Calculated properties

PtPdSe<sub>4</sub> in P2<sub>1</sub>/c, #14, iodine dopant on a selenium site (I<sub>Se</sub>) (site 2 of 2), 1 of 16 replaced by mBJ → total spin magnetic moment of the cell 1 μB, max. atomic spin moment m<sub>s</sub> 0.419 μB
barium magnesium niobate (Ba<sub>3</sub>MgNb<sub>2</sub>O<sub>9</sub>) in P-3m1, #164, titanium dopant on a niobium site (Ti<sub>Nb</sub>), dopant: Ti, 25% by vdW-DF-cx (remark: doubtful: the cells may be in different spin or electronic states, so their differences needn't come from the stated change) → total spin magnetic moment of the cell 0.496 μB, max. atomic spin moment m<sub>s</sub> 0.087 μB